First-principles data

formula; symmetry; method; mean atomic volume [Å³/atom]
ordered Cs0.5Li0.5Br; P4/mmm, #123; LDA; 35.8